Computed values

[r2SCAN] orthorhombic MoK3N3 (Cmcm): distance to the next valence band = 0.00 eV
[r2SCAN+rVV10] triclinic C9H14CdN3NaO10 (P-1): distance to the next valence band = 0.00 eV
[r2SCAN] trigonal ZnCuLaAs2 (P3m1): distance to the next valence band = 0.00 eV
[r2SCAN] orthorhombic CsPO2F2 (Pnma): distance to the next valence band = 0.00 eV
[r2SCAN] orthorhombic ZnSe2O5 (Pbcn): distance to the next valence band = 0.08 eV
[r2SCAN] monoclinic WTi2CaO8 (C2/m): distance to the next valence band = 0.38 eV
[r2SCAN] orthorhombic Nd2LiFrO4 (Cmcm): distance to the next valence band = 0.00 eV
[r2SCAN+rVV10] monoclinic LiNaCsAs (P2_1/m): distance to the next valence band = 0.16 eV
[r2SCAN+rVV10] triclinic C6H6AgClN4O4 (P-1): distance to the next valence band = 0.01 eV
[r2SCAN] CaMgSi (P4/nmm): distance to the next valence band = 0.00 eV
[r2SCAN+rVV10] monoclinic AcCa2TlTe4 (P2/m): distance to the next valence band = 0.71 eV
[r2SCAN+rVV10] WMoSe4 (P-3m1): distance to the next valence band = 0.09 eV
[r2SCAN] monoclinic HfPtSr2O6 (P2_1/c): distance to the next valence band = 0.00 eV
[r2SCAN] 2H delafossite AlAgO2: distance to the next valence band = 0.00 eV
[r2SCAN] tetragonal Cu2RbCsF8 (I-4): distance to the next valence band = 0.00 eV
[r2SCAN+rVV10] triclinic C10H4Cl5NO2S (P-1): distance to the next valence band = 0.01 eV